O interstitial near the amorphous SiO2/amorphous InGaZnO4 interface, depth of 1.1 Å in amorphous InGaZnO4 from interface 2, 3 In neighbor(s) in charge state +2, 1 Ga and 2 Zn neighbor(s) in charge state -2; HSE06 (remark: one site in one model; the defect moves or rebonds away from this site; this method missed its lab check); effective correlation energy U (charge 0): 0.87 eV
m-hafnium(IV) oxide, Ni replacing Hf, charge -2, spin 1, about C1 symmetry, nucleus: O with 3 Hf at 2.10 to 2.18 Å and 1 Ni at 2.29 Å, 2.29 Å from the atom with the most spin; PBEsol on HSE06 geometries; isotropic ¹⁷O hyperfine coupling a: -12.7 MHz; axial ¹⁷O hyperfine coupling b (A∥ = a + 2b): -3.41 MHz; quadrupole coupling eQVzz/h of ¹⁷O: -0.81 MHz; net spin on the atom (in its Voronoi cell): 0.036 electrons
a-In–Ga–Zn–O with cation ratio In:Ga:Zn = 5:1:3, Zn atom (bonded to 4 O; 2.66 Å from the defect) at an O vacancy holding two H (charge +2; as one H on metal and a hydroxyl; the missing O was bonded to 3 In and 1 Ga; nearest metals Ga at 1.8 Å, In at 2.3 Å, In at 2.3 Å, In at 2.3 Å and In at 3.5 Å); LAK on r2SCAN geometries (remark: such values missed their lab check; a learned potential made the glass; the sign means little, as η is near 1); quadrupole coupling C_Q of ⁶⁷Zn: 17.6 MHz
gas-phase dissociation IrCp(NMe3) → IrCp + NMe3; ωB97M-V//ωB97X-D3(BJ) (remark: not checked against measurements); bond dissociation energy at 0 K: 1.78 eV
unsupported (111) nanosheet comprising 5 cationic layers of m-ZrO2 (P21/c), HF coverage of 1 per 49 Å² on each side; PBEsol on r2SCAN+rVV10 geometries (remark: not checked against measurements; sensitive to the arrangement of H); magnitude of the difference between its faces' vacuum levels: 0.00 eV
the aqueous cleavage of the Ge-Ge bond of GeH2F-GeH3 (a cluster model of germanium) by water, 3 further explicit waters, in pure water, associative path; ωB97M-V/SMD//B3LYP-D4 (remark: this method missed its lab check); electronic energy of the reactant complex relative to the separated reactants: -25.3 kJ/mol; electronic energy of the first transition state relative to the separated reactants (Ge-O forms and 2 H transfers): 42.6 kJ/mol; electronic energy of the first intermediate relative to the separated reactants (adduct): 40.8 kJ/mol; electronic energy of the second transition state relative to the separated reactants (Ge-Ge breaks): 106.4 kJ/mol; electronic energy of the second intermediate relative to the separated reactants (with the bond broken and a new group on the center): 100.3 kJ/mol; electronic energy of the third transition state relative to the separated reactants (H transfer): 103.0 kJ/mol
the reaction CCCC* → CCC* + C* on Si-terminated IrSi(011) (axes b < a < c); harmonic transition-state theory on rev-vdW-DF2 (remark: this method missed its lab check on barriers; the barrier may be too low, as DFT didn't follow the whole path); log10 of the forward rate constant in s⁻¹ (200 °C): -5.1; log10 of the forward rate constant in s⁻¹ (300 °C): -2.0; log10 of the forward rate constant in s⁻¹ (400 °C): 0.1; log10 of the backward rate constant in s⁻¹ (300 °C, per site at unit coverages): 6.9
model of the native oxide film on cobalt, wurtzite CoO(0001) with bridging OH at a surface density of 5.7 nm⁻², reaction MoCl5 → MoCl5* (between the inhibitors) at a full inhibitor layer of aniline (bound by aniline + OH* → C6H6N* + H2O; 3.6 per nm²), A = 1.40 nm² per cell; rev-vdW-DF2//r2SCAN+rVV10 (remark: not checked against measurements; its electronic state is in doubt; the adsorbed precursor is ionized, so this holds only at about one per cell; the top may be a constrained point on the way into the layer; this method nearly closes the oxide's gap); activation barrier (from the adsorbed state): 0.55 eV
gaseous PbF3, name: lead trifluoride; ωB97M-V without VV10//ωB97X-D3(BJ); dipole moment: 3.52 D
a-InGaZnO4 model prepared by cooling at 270 K/ps, O atom (of a hydroxyl; neighbours Ga at 1.93 Å (which has 4 O), Ga at 2.05 Å (5 O), In at 2.57 Å (5 O); H at 0.982 Å; 0.98 Å from the defect) at interstitial H (charge +1; as a hydroxyl; nearest metals Ga at 2.3 Å, Ga at 2.5 Å, In at 3.2 Å, Ga at 3.4 Å and In at 3.5 Å), 1 eV line broadening, absolute energy scale set by the measured peak of ZnO; LAK with a full core hole on r2SCAN geometries (remark: such values missed their lab check; a learned potential made the glass; includes a lasting rearrangement of the glass); onset of the O K-edge absorption (where the cross-section reaches 0.25 Mb): 534.20 eV; centroid of the O K-edge absorption (over 528 to 548 eV): 539.23 eV; peak energy of the O K-edge absorption (the only peak): 536.9 eV
the reaction Mo(NH3)Cl* → Mo(NH3)* + Cl* on Mo/N-terminated β-Mo2N(001); harmonic transition-state theory on RPBE//rev-vdW-DF2; log10 of the forward rate constant in s⁻¹ (200 °C): 10.2; log10 of the forward rate constant in s⁻¹ (300 °C): 10.7; log10 of the forward rate constant in s⁻¹ (400 °C): 11.0; log10 of the backward rate constant in s⁻¹ (300 °C, per site at unit coverages): 12.4
titanium disilicide in Fddd, freestanding 1.98-nm-thick (111)-oriented thin film, a shortest and c longest, 32-atomic-layer slab, Si termination on both sides, each cut 0.28 Å above the next Si plane, 300 K, current ∥ [1-10], atomic-sphere projection; r2SCAN (remark: partly reconstructed from the ideal cut); share of the ballistic conductance (layer 13 from the top, Si): 0.7 %; share of the ballistic conductance (layer 14 from the top, Si): 0.8 %; share of the ballistic conductance (layer 15 from the top, Si): 0.7 %; share of the ballistic conductance (layer 16 from the top, Ti): 6.6 %
Mo(110) surface with a 1/2 ML (2×1) oxygen overlayer in threefold sites, Cl atom (in Cl2Ti; bonded to Ti, and to Mo of the surface) of reacted TiCl4 (split into Cl2Ti (on Mo and O) and 2 × Cl (on Mo)), adsorbed at a surface density of 0.89 × 10¹⁴ per cm²; r2SCAN on r2SCAN+rVV10 geometries (remark: other products may be lower); Bader charge of Cl (ground state): -0.60 e; Bader charge of Cl (with the core hole, counting its charge): -0.04 e; adsorbate's gain of Bader electrons with the core hole (which overstates the charge transfer): 0.60
elemental silicon, Ga–Fe complex (Ga_{Si}–Fe_{i}), charge +1, spin 2, about Cs symmetry, nucleus: Si with 4 Si at 2.36 to 2.42 Å and 1 Fe at 2.72 Å, 2.72 Å from the atom with the most spin; r2SCAN on HSE06 geometries (remark: the isotropic part lacks core polarization); isotropic ²⁹Si hyperfine coupling a: -6.38 MHz; axial ²⁹Si hyperfine coupling b (A∥ = a + 2b): -1.39 MHz
a-In–Ga–Zn–O with cation ratio In:Ga:Zn = 3:1:2, O atom (neighbours Ga at 1.82 Å (which has 4 O), Ga at 1.84 Å (4 O), In at 2.27 Å (6 O)), undefected host, quenched structure no. 4, broadening width 1 eV, energies corrected to reproduce the experimental peak in ZnO; r2SCAN with a full core hole (remark: not checked against measurements; a learned potential made the glass); peak cross-section of the O K-edge absorption (1st of 2 peaks): 1.35 Mb; peak cross-section of the O K-edge absorption (2nd of 2 peaks): 0.49 Mb
NiSi(010) (clean surface, Pnma indexing, b = shortest axis), surface Ni atom (bonded to 5 Si, and to Cr of the adsorbate; 0.1 Å above the adsorbate-free surface's top heavy atom) beside reacted Cr(CO)6 (split into C5CrO5 (on Ni and Si) and CO (on Ni)), adsorbed at a surface density of 0.89 × 10¹⁴ per cm²; RPBE ΔSCF on r2SCAN+rVV10 geometries (remark: its lab check passed, but had no case like this; the thin slab distorts; the surface is metastable, as it has a lower form; its calibration, in a metal, may not carry over; other products may be lower); core-level Ni 2p3/2 binding energy (from the Fermi level, calibrated to one measured line): 852.95 eV